Relaxed structures from a DFT study of these cases:
- a P vacancy with added O near the interface of Al2O3 on In-terminated InP(001)
- a P vacancy near the interface of Al2O3 on In-terminated InP(001)

They can include metastable forms and reference structures, such as a clean host or a free molecule. Learned potentials proposed many of the starting structures, and made any amorphous part.

A periodic cell (Al58H2In56O99P47, charge -1), relaxed in r2SCAN:
262
Lattice="11.8136 0 0 0 11.8136 0 0.3338 0.4991 31.6408" pbc="T T T"
In 6.451 5.722 0.003
In 0.513 0.146 0.072
In 8.986 3.06 0.142
O 7.876 10.854 0.113
In 2.758 3.318 0.236
In 11.509 6.295 0.166
In 6.055 0.056 0.424
In 8.918 9.234 0.898
In 2.928 9.096 0.993
P 4.499 4.787 1.542
P 7.391 1.804 1.689
P 10.265 4.667 1.691
P 1.52 1.739 1.825
P 1.337 7.433 1.839
P 7.288 7.511 1.755
P 10.626 10.805 1.845
P 4.525 10.668 2.03
In 5.87 3.304 3.138
In 8.941 0.332 3.192
In 11.793 3.225 3.192
In 3.035 6.097 3.221
In 8.819 6.119 3.248
In 11.834 9.138 3.309
In 2.947 0.353 3.392
In 5.949 9.019 3.365
P 4.505 1.819 4.736
P 10.324 1.812 4.741
P 1.502 4.661 4.687
P 7.341 4.678 4.73
P 10.322 7.621 4.702
P 7.466 10.611 4.673
P 4.38 7.622 4.773
P 1.511 10.593 4.79
In 5.962 0.266 6.174
In 11.797 0.29 6.193
In 2.962 3.226 6.217
In 8.838 3.244 6.232
In 5.897 6.162 6.228
In 11.837 6.168 6.173
In 8.885 9.129 6.2
In 2.956 9.129 6.277
P 7.384 1.748 7.697
P 1.472 1.754 7.67
P 4.415 4.702 7.698
P 10.333 4.73 7.672
P 1.449 7.653 7.7
P 7.37 7.677 7.66
P 4.456 10.634 7.671
P 10.33 10.625 7.672
In 2.95 0.28 9.155
In 8.865 0.279 9.183
In 5.897 3.23 9.177
In 11.801 3.235 9.152
In 2.93 6.17 9.171
In 8.847 6.212 9.154
In 5.9 9.143 9.166
In 11.787 9.157 9.174
P 4.419 1.749 10.632
P 10.337 1.77 10.639
P 1.445 4.712 10.637
P 7.359 4.746 10.625
P 4.412 7.651 10.617
P 10.298 7.693 10.637
P 7.363 10.623 10.632
P 1.434 10.661 10.631
In 2.896 9.126 12.049
In 5.919 0.302 12.135
In 2.913 3.202 12.1
In 8.86 3.282 12.097
In 11.767 6.199 12.11
In 8.812 9.157 12.141
In 11.796 0.321 12.189
In 5.876 6.2 12.152
P 4.375 10.588 13.485
P 7.392 1.827 13.557
P 4.376 4.676 13.579
P 10.312 4.74 13.592
P 1.392 7.729 13.556
P 7.364 7.658 13.629
P 10.239 10.676 13.598
P 1.43 1.855 13.661
In 2.738 6.075 14.939
In 2.925 0.248 14.966
In 5.856 9.2 15.021
In 8.939 0.507 15.137
In 5.882 3.231 15.079
In 8.889 6.196 15.145
In 11.554 9.044 15.058
In 11.799 3.423 15.234
O 1.218 5.022 15.958
P 4.606 1.465 16.424
P 4.464 7.477 16.422
P 1.336 10.605 16.358
P 7.236 10.847 16.442
P 7.437 4.579 16.603
P 10.575 1.689 16.708
P 10.435 7.494 16.704
In 2.815 8.952 17.524
In 8.77 9.156 17.466
In 3.121 2.939 17.727
In 6.311 6.417 17.905
In 8.925 2.964 18.129
In 1.823 5.36 18.113
O 1.479 7.452 18.324
In 6.059 0.375 18.422
O 7.246 8.11 18.542
In 1.09 11.666 18.645
O 1.64 1.829 18.878
O 7.786 1.39 19.147
O 4.614 3.197 19.211
O 2.724 10.285 19.165
H 9.446 4.052 19.37
O 8.603 10.191 19.376
O 3.467 5.875 19.665
O 4.376 0.63 19.78
Al 0.81 8.094 19.787
O 5.618 10.152 19.843
O 0.788 4.503 19.872
O 11.224 9.131 19.928
Al 7.124 9.25 19.894
Al 4.731 4.715 20.011
O 6.128 5.797 19.959
Al 1.166 2.804 20.252
Al 10.079 10.601 20.317
Al 4.009 10.786 20.291
O 11.644 11.571 20.281
Al 4.42 2.15 20.778
Al 7.971 1.369 20.948
O 11.775 6.962 20.868
O 2.24 8.232 20.928
O 11.438 2.392 21.007
Al 3.132 6.747 21.127
O 6.266 2.107 21.187
O 2.646 2.864 21.25
O 9.551 0.43 21.314
Al 0.467 5.396 21.343
O 7.175 8.2 21.381
Al 6.233 6.675 21.524
O 4.797 3.978 21.626
Al 10.853 8.35 21.619
O 8.532 3.012 21.725
O 9.534 9.613 21.714
Al 11.388 0.727 21.825
O 3.162 10.577 21.929
Al 10.266 3.194 22.11
O 2.143 5.581 22.087
O 4.564 6.883 22.119
O 7.323 11.896 22.15
Al 6.722 3.622 22.156
O 10.91 4.843 22.345
O 4.281 1.067 22.38
Al 2.125 9.192 22.467
O 1.251 0.859 22.573
Al 3.088 4.023 22.59
O 6.933 5.407 22.562
O 9.774 7.372 22.671
Al 8.391 8.58 22.724
O 0.321 9.079 22.66
Al 5.966 1.013 22.823
Al 8.952 11.468 23.005
Al 2.844 12.026 23.034
O 10.831 11.472 23.274
O 10.979 2.29 23.458
O 6.48 2.644 23.609
Al 10.227 5.962 23.602
O 2.83 8.06 23.689
O 1.605 3.7 23.756
O 4.131 4.721 23.882
O 8.493 9.973 23.917
Al 1.042 2.008 23.961
Al 3.788 6.532 23.96
Al 11.797 10.238 23.992
O 7.545 7.697 24.058
O 8.805 1.091 24.153
Al 7.219 5.993 24.25
O 1.816 10.347 24.192
O 8.917 5.174 24.447
O 6.141 0.395 24.603
O 2.78 1.2 24.557
O 11.682 6.327 24.567
Al 7.311 1.704 24.817
Al 1.155 5.076 24.854
O 5.266 6.821 24.866
Al 10.273 1.615 25.085
Al 2.389 8.944 25.169
Al 8.136 8.942 25.327
O 12.058 1.414 25.422
Al 5.023 4.54 25.39
O 6.762 4.758 25.435
O 2.578 5.949 25.368
O 10.988 9.556 25.402
O 6.335 9.555 25.615
O 9.416 7.592 25.77
Al 11.337 7.75 25.847
Al 8.493 4.114 25.904
O 10.184 3.304 25.979
Al 5.387 8.144 26.047
Al 3.678 1.383 26.07
O 4.594 2.953 26.14
Al 6.067 11.23 26.078
O 7.794 2.488 26.262
O 1.232 8.302 26.32
O 3.706 8.741 26.304
O 1.026 4.268 26.445
O 9.716 0.459 26.498
O 4.555 11.806 26.764
O 8.574 9.724 26.919
Al 10.255 10.513 26.877
Al 0.745 0.966 27.007
O 4.481 5.316 27.006
Al 2.603 5.083 27.134
Al 11.398 3.581 27.237
O 11.088 6.533 27.188
Al 9.321 6.642 27.246
O 6.56 7.445 27.241
O 12.057 11.162 27.234
O 2.382 1.437 27.321
O 8.647 5.041 27.443
O 6.924 12.081 27.424
Al 8.412 1.284 27.6
Al 2.58 8.093 27.698
Al 4.8 3.638 27.894
O 11.532 1.99 28.052
O 1.916 6.432 28.088
Al 5.544 6.321 28.253
Al 7.655 8.856 28.269
O 3.059 3.797 28.376
O 10.805 9.423 28.421
O 4.148 7.56 28.492
Al 5.371 12.166 28.537
O 4.876 2.074 28.637
O 6.153 4.621 28.632
Al 12.081 6.137 28.553
O 6.09 9.681 28.639
O 8.838 7.47 28.672
O 8.567 2.679 28.772
O 11.668 4.432 28.813
O 1.996 9.522 28.827
Al 0.402 10.365 28.771
Al 7.88 4.257 28.908
Al 3.058 1.924 28.951
O 9.205 12.126 29.049
O 3.676 11.946 29.348
Al 10.653 1.227 29.422
Al 5.152 8.55 29.559
Al 10.012 8.401 29.683
O 11.471 7.114 29.804
O 8.476 9.544 29.778
O 6.087 7.081 29.921
O 11.792 11.715 29.892
Al 3.008 10.496 29.96
Al 8.03 11.212 29.998
O 6.432 12.03 30.018
O 1.735 2.163 30.153
Al 0.563 3.503 30.176
O 8.116 4.849 30.609
O 10.909 2.492 30.728
O 4.149 9.359 30.706
H 4.281 2.989 30.894
O 1.275 4.756 31.191
O 10.375 8.445 31.436
O 2.091 10.83 31.415

A periodic cell (Al58H2In56O99P47, net moment 1 μB), relaxed in r2SCAN:
262
Lattice="11.8136 0 0 0 11.8136 0 0.3338 0.4991 31.6408" pbc="T T T"
In 6.453 5.701 -0.001
In 0.502 0.128 0.065
In 8.982 3.041 0.142
O 7.895 10.846 0.098
In 2.752 3.3 0.218
In 11.502 6.28 0.156
In 6.062 0.026 0.418
In 8.918 9.218 0.896
In 2.929 9.071 0.996
P 4.513 4.743 1.543
P 7.406 1.765 1.696
P 10.281 4.634 1.691
P 1.537 1.704 1.815
P 1.35 7.391 1.839
P 7.307 7.477 1.758
P 10.64 10.767 1.853
P 4.547 10.624 2.031
In 5.886 3.261 3.139
In 8.958 0.29 3.2
In 11.81 3.181 3.185
In 3.054 6.053 3.22
In 8.837 6.079 3.246
In 0.036 9.093 3.309
In 2.966 0.314 3.38
In 5.968 8.973 3.367
P 4.532 1.761 4.739
P 1.535 4.597 4.689
P 7.372 4.625 4.734
P 10.35 7.564 4.71
P 7.496 10.552 4.684
P 10.36 1.756 4.75
P 4.414 7.564 4.783
P 1.543 10.541 4.787
In 5.987 0.204 6.171
In 11.833 0.225 6.197
In 2.992 3.157 6.223
In 8.871 3.187 6.228
In 5.935 6.104 6.234
In 11.871 6.101 6.164
In 8.915 9.065 6.207
In 2.99 9.076 6.272
P 1.521 1.668 7.695
P 7.424 1.677 7.696
P 4.457 4.631 7.703
P 10.38 4.656 7.678
P 1.496 7.576 7.69
P 7.421 7.601 7.688
P 10.382 10.542 7.686
P 4.499 10.562 7.687
In 2.993 0.184 9.183
In 8.907 0.202 9.165
In 5.943 3.157 9.168
In 11.85 3.161 9.151
In 2.979 6.106 9.163
In 8.91 6.131 9.169
In 5.942 9.067 9.177
In 11.836 9.051 9.171
P 4.464 1.686 10.645
P 10.39 1.678 10.634
P 1.491 4.656 10.638
P 7.42 4.651 10.637
P 4.467 7.558 10.641
P 7.43 10.537 10.638
P 10.388 7.576 10.68
P 1.506 10.503 10.659
In 5.973 0.225 12.104
In 2.96 3.166 12.086
In 8.936 3.193 12.095
In 5.952 6.114 12.148
In 2.937 8.96 12.122
In 8.881 9.05 12.126
In 11.841 12.001 12.133
In 11.847 6.085 12.187
P 4.452 10.491 13.463
P 1.476 1.74 13.57
P 7.471 1.723 13.556
P 4.459 4.592 13.604
P 7.448 7.56 13.637
P 10.335 10.532 13.6
P 10.382 4.607 13.662
P 1.508 7.519 13.733
In 3.008 12.016 14.861
In 5.972 9.149 14.984
In 8.915 0.263 15.078
In 5.984 3.151 15.057
In 11.695 8.983 15.124
In 11.87 3.171 15.23
In 3.058 6.013 15.166
In 8.98 6.13 15.169
P 1.375 10.734 16.334
P 4.653 1.414 16.393
P 4.572 7.606 16.511
P 7.265 10.742 16.483
P 7.448 4.569 16.614
P 10.399 1.594 16.693
P 10.52 7.421 16.75
O 2.374 4.794 16.852
In 8.851 9.098 17.548
In 2.918 9.18 17.494
In 3.071 2.881 17.551
In 6.357 6.43 17.928
In 0.368 0.394 18.203
In 8.833 2.965 18.156
O 1.478 7.854 18.326
In 1.562 5.845 18.42
In 6.018 0.305 18.461
O 7.295 8.106 18.599
O 1.46 2.139 18.69
O 7.735 1.384 19.136
O 4.37 3.328 19.129
H 9.535 4.014 19.33
O 2.514 10.117 19.332
O 8.561 10.254 19.373
O 4.246 0.662 19.742
O 3.313 5.987 19.702
Al 1.129 8.735 19.818
O 5.54 10.215 19.775
O 0.715 4.646 19.882
O 6.008 5.856 19.949
Al 7.079 9.304 19.894
O 11.282 9.349 19.949
Al 4.586 4.806 19.992
O 11.523 11.808 20.123
Al 1.092 2.937 20.216
Al 10.043 10.704 20.311
Al 3.863 10.812 20.289
Al 4.329 2.218 20.726
O 11.935 7.163 20.771
Al 7.917 1.427 20.941
O 11.383 2.51 20.98
O 6.204 2.19 21.102
O 2.348 8.361 21.102
O 2.555 2.93 21.208
Al 3.078 6.822 21.231
O 9.494 0.497 21.327
Al 0.416 5.585 21.362
O 7.123 8.258 21.376
Al 6.188 6.724 21.529
Al 10.909 8.434 21.546
O 4.703 4.026 21.575
O 8.484 3.077 21.689
O 9.518 9.665 21.677
Al 11.333 0.835 21.801
O 3.156 10.678 21.995
Al 10.217 3.297 22.102
Al 6.67 3.673 22.116
O 2.089 5.632 22.132
O 7.254 11.953 22.111
O 4.54 6.89 22.161
O 4.228 1.208 22.339
O 10.868 4.95 22.317
O 1.203 0.924 22.546
O 6.892 5.441 22.536
Al 3.028 4.06 22.593
O 9.81 7.438 22.609
Al 2.149 9.288 22.621
Al 8.405 8.617 22.688
O 0.328 9.169 22.65
Al 5.905 1.067 22.796
Al 8.914 11.508 22.988
Al 2.819 12.156 22.993
O 10.803 11.522 23.246
O 10.928 2.339 23.423
O 6.439 2.677 23.561
Al 10.191 6.052 23.612
O 1.565 3.732 23.757
O 2.845 8.099 23.781
O 4.107 4.731 23.883
O 8.47 10.008 23.89
Al 0.985 2.052 23.952
Al 3.776 6.55 24.017
O 7.565 7.714 24.015
Al 11.758 10.285 23.996
O 8.755 1.126 24.126
Al 7.168 6.027 24.241
O 1.775 10.354 24.258
O 8.889 5.205 24.421
O 2.743 1.243 24.541
O 6.083 0.43 24.567
O 11.668 6.37 24.564
Al 7.259 1.738 24.79
Al 1.125 5.108 24.863
O 5.286 6.85 24.864
Al 10.227 1.63 25.066
Al 2.366 8.976 25.252
Al 8.125 8.961 25.301
O 12.013 1.418 25.395
Al 5.008 4.5 25.38
O 6.74 4.755 25.4
O 2.561 5.957 25.384
O 10.96 9.573 25.396
O 6.318 9.565 25.59
O 9.405 7.598 25.75
Al 8.47 4.13 25.878
Al 11.323 7.774 25.863
O 10.158 3.316 25.956
Al 6.037 11.243 26.04
Al 3.65 1.373 26.059
O 4.59 2.925 26.128
Al 5.375 8.164 26.064
O 7.767 2.501 26.236
O 0.998 4.274 26.44
O 1.205 8.312 26.376
O 3.695 8.739 26.365
O 9.683 0.463 26.464
O 4.522 11.789 26.735
O 8.552 9.723 26.905
Al 10.226 10.522 26.877
Al 0.714 0.969 26.983
O 4.472 5.296 26.989
Al 2.589 5.071 27.136
Al 11.366 3.583 27.229
O 11.068 6.527 27.178
Al 9.302 6.641 27.228
O 6.544 7.444 27.242
O 12.029 11.167 27.228
O 2.354 1.426 27.303
O 8.621 5.042 27.424
O 6.895 12.084 27.39
Al 8.387 1.282 27.573
Al 2.567 8.071 27.744
Al 4.789 3.62 27.89
O 11.503 1.987 28.031
O 1.9 6.409 28.1
Al 5.535 6.307 28.253
Al 7.637 8.849 28.259
O 3.046 3.777 28.36
O 10.787 9.416 28.409
Al 12.058 6.124 28.545
O 4.134 7.521 28.527
Al 5.357 12.141 28.526
O 4.859 2.05 28.621
O 6.14 4.607 28.628
O 6.063 9.671 28.623
O 8.556 2.668 28.746
O 8.825 7.465 28.656
O 11.642 4.421 28.81
O 1.977 9.509 28.846
Al 0.386 10.357 28.761
Al 3.04 1.903 28.936
Al 7.871 4.246 28.896
O 9.195 12.11 29.013
O 3.66 11.927 29.332
Al 10.637 1.217 29.407
Al 5.149 8.534 29.565
Al 9.998 8.39 29.673
O 11.458 7.105 29.796
O 8.458 9.533 29.766
O 6.102 7.073 29.919
O 11.775 11.704 29.887
Al 2.999 10.484 29.968
Al 8.032 11.203 29.986
O 6.43 12.014 30.006
O 1.718 2.145 30.138
Al 0.548 3.487 30.166
O 8.113 4.824 30.602
O 10.894 2.475 30.717
O 4.146 9.349 30.707
H 4.27 2.993 30.857
O 1.266 4.735 31.185
O 10.365 8.43 31.426
O 2.093 10.819 31.428

A periodic cell (Al58H2In56O99P47, charge +1), relaxed in r2SCAN:
262
Lattice="11.8136 0 0 0 11.8136 0 0.3338 0.4991 31.6408" pbc="T T T"
In 0.508 0.149 0.067
In 8.971 3.075 0.141
O 7.898 10.87 0.114
In 2.751 3.335 0.225
In 11.5 6.309 0.16
In 6.066 0.049 0.44
In 8.925 9.245 0.914
In 2.928 9.089 0.985
P 4.518 4.768 1.552
P 7.414 1.791 1.706
P 10.286 4.657 1.694
P 1.55 1.727 1.82
P 1.355 7.412 1.844
P 7.312 7.498 1.762
P 10.652 10.793 1.861
P 4.546 10.635 2.035
In 5.899 3.288 3.145
In 8.972 0.319 3.205
In 11.824 3.208 3.187
In 3.062 6.08 3.225
In 8.847 6.102 3.249
In 0.05 9.117 3.314
In 2.979 0.336 3.385
In 5.976 8.994 3.372
P 4.553 1.779 4.746
P 1.552 4.623 4.702
P 7.39 4.646 4.745
P 10.367 7.586 4.718
P 7.513 10.572 4.689
P 10.379 1.78 4.758
P 4.428 7.582 4.795
P 1.56 10.561 4.797
In 6.016 0.227 6.177
In 11.854 0.251 6.199
In 3.019 3.182 6.224
In 8.894 3.21 6.234
In 0.077 6.131 6.174
In 5.954 6.124 6.239
In 8.938 9.09 6.211
In 3.009 9.097 6.278
P 1.547 1.694 7.697
P 7.461 1.693 7.713
P 4.496 4.638 7.722
P 10.406 4.676 7.691
P 1.52 7.603 7.715
P 7.445 7.619 7.694
P 4.529 10.579 7.692
P 10.406 10.568 7.698
In 3.034 0.217 9.167
In 8.946 0.225 9.187
In 5.99 3.169 9.189
In 11.879 3.181 9.154
In 3.007 6.112 9.159
In 8.931 6.15 9.167
In 5.972 9.085 9.177
In 11.866 9.096 9.187
P 4.508 7.554 10.638
P 4.508 1.69 10.664
P 10.44 1.7 10.671
P 7.486 4.65 10.672
P 1.532 4.655 10.654
P 10.402 7.607 10.676
P 1.545 10.572 10.67
P 7.452 10.561 10.653
In 6.019 0.244 12.136
In 3.014 3.168 12.094
In 9.001 3.202 12.149
In 5.982 6.099 12.146
In 11.872 6.116 12.145
In 2.983 8.995 12.067
In 8.904 9.081 12.127
In 11.916 0.253 12.184
P 4.489 10.474 13.469
P 7.492 1.766 13.609
P 4.481 4.589 13.633
P 7.486 7.541 13.624
P 10.392 10.561 13.582
P 1.571 1.802 13.697
P 10.491 4.633 13.713
P 1.509 7.593 13.652
In 3.03 11.932 14.914
In 9.053 0.35 15.044
In 2.936 6.008 15.043
In 5.959 9.061 14.969
In 5.98 3.172 15.137
In 11.687 8.966 15.101
In 8.993 6.115 15.16
In 0.22 3.321 15.323
O 1.663 4.762 16.347
P 7.527 10.572 16.337
P 4.893 1.172 16.36
P 1.358 10.655 16.367
P 4.509 7.498 16.496
P 7.482 4.58 16.649
P 10.507 1.719 16.726
P 10.593 7.327 16.727
In 2.89 9.066 17.543
In 8.97 8.969 17.621
In 6.349 6.432 17.93
In 3.398 1.854 18.102
In 0.306 0.288 18.231
In 8.898 3.043 18.212
In 1.561 5.623 18.224
O 1.422 7.674 18.31
In 6.505 11.86 18.294
O 7.3 8.11 18.626
O 1.45 2.005 18.743
O 7.83 1.419 19.161
O 4.404 3.289 19.162
O 2.796 10.206 19.188
O 8.528 10.306 19.334
H 9.559 4.107 19.393
O 3.259 5.907 19.597
O 4.093 0.78 19.804
O 0.694 4.585 19.815
Al 0.801 8.335 19.795
O 5.692 10.394 19.781
O 5.969 5.852 19.935
Al 7.11 9.305 19.931
O 11.122 9.251 19.898
Al 4.564 4.777 19.974
Al 1.087 2.885 20.228
O 11.502 11.719 20.166
Al 9.986 10.705 20.337
Al 3.951 10.886 20.27
O 11.731 7.069 20.764
Al 4.351 2.25 20.856
Al 7.901 1.431 20.977
O 11.362 2.478 20.97
O 2.183 8.307 20.958
O 6.202 2.188 21.144
Al 3.01 6.797 21.117
O 2.537 2.927 21.234
O 9.47 0.49 21.341
Al 0.358 5.501 21.311
O 7.054 8.257 21.396
Al 6.127 6.713 21.517
O 4.678 4.029 21.588
Al 10.775 8.409 21.58
O 8.469 3.077 21.711
O 9.412 9.638 21.656
Al 11.316 0.813 21.827
O 3.158 10.632 21.938
O 2.025 5.62 22.048
Al 10.201 3.264 22.11
O 4.457 6.891 22.07
O 7.243 11.953 22.146
Al 6.671 3.674 22.153
O 10.828 4.921 22.314
O 4.229 1.149 22.39
O 1.193 0.901 22.545
O 6.845 5.454 22.542
Al 2.085 9.262 22.493
Al 2.974 4.084 22.594
O 9.717 7.421 22.635
O 0.255 9.141 22.607
Al 8.322 8.619 22.726
Al 5.901 1.048 22.86
Al 8.883 11.525 23.027
Al 2.79 12.075 23.017
O 10.769 11.495 23.233
O 10.922 2.305 23.412
O 6.421 2.68 23.595
Al 10.149 6.031 23.614
O 2.775 8.092 23.687
O 1.53 3.74 23.753
O 4.062 4.753 23.867
O 8.446 10.014 23.907
Al 0.995 2.036 23.958
Al 3.721 6.566 23.994
Al 11.731 10.268 23.972
O 8.742 1.15 24.146
O 7.512 7.731 24.052
O 1.756 10.366 24.163
Al 7.116 6.043 24.254
O 8.839 5.21 24.421
O 2.718 1.223 24.547
O 6.089 0.433 24.608
O 11.625 6.368 24.552
Al 7.248 1.752 24.833
O 5.24 6.876 24.819
Al 1.085 5.116 24.866
Al 10.215 1.656 25.089
Al 2.338 8.977 25.172
Al 8.1 8.973 25.329
O 11.999 1.438 25.403
Al 4.965 4.503 25.368
O 6.695 4.769 25.407
O 2.519 5.986 25.357
O 10.939 9.586 25.384
O 6.302 9.583 25.601
O 9.381 7.614 25.755
Al 8.441 4.154 25.89
Al 11.294 7.786 25.854
O 10.143 3.346 25.952
Al 5.352 8.176 26.042
Al 3.626 1.375 26.07
O 4.555 2.933 26.12
Al 6.026 11.249 26.084
O 7.752 2.529 26.266
O 1.185 8.335 26.319
O 3.665 8.76 26.287
O 0.98 4.291 26.442
O 9.665 0.488 26.477
O 4.506 11.804 26.756
O 8.54 9.75 26.913
Al 10.215 10.544 26.879
Al 0.693 0.991 26.994
O 4.439 5.313 26.967
Al 2.564 5.094 27.136
Al 11.346 3.61 27.238
O 11.051 6.55 27.178
Al 9.283 6.664 27.238
O 6.533 7.452 27.209
O 12.009 11.186 27.22
O 2.334 1.442 27.315
O 8.602 5.066 27.429
O 6.883 12.111 27.416
Al 8.376 1.307 27.603
Al 2.548 8.109 27.693
Al 4.765 3.642 27.883
O 11.48 2.012 28.034
O 1.881 6.45 28.077
Al 5.519 6.328 28.226
Al 7.629 8.879 28.269
O 3.025 3.802 28.357
O 10.774 9.438 28.408
Al 12.046 6.155 28.546
O 4.126 7.565 28.461
O 4.842 2.078 28.624
O 6.118 4.63 28.607
O 6.053 9.69 28.611
Al 5.345 12.172 28.552
O 8.807 7.491 28.665
O 8.542 2.698 28.765
O 11.637 4.45 28.814
O 1.967 9.538 28.813
Al 0.373 10.381 28.757
Al 3.024 1.927 28.946
Al 7.847 4.272 28.903
O 9.187 12.14 29.032
O 3.649 11.954 29.348
Al 10.631 1.244 29.422
Al 5.125 8.553 29.538
Al 9.988 8.417 29.68
O 11.443 7.13 29.799
O 8.447 9.56 29.773
O 6.064 7.087 29.9
O 11.774 11.73 29.883
Al 2.981 10.501 29.956
Al 8.027 11.229 30.005
O 6.42 12.033 30.026
O 1.704 2.172 30.145
Al 0.54 3.519 30.176
O 8.09 4.855 30.605
O 10.887 2.507 30.724
O 4.123 9.357 30.688
H 4.259 3.045 30.842
O 1.263 4.768 31.189
O 10.366 8.464 31.43
O 2.077 10.826 31.42
In 6.768 6.237 31.632
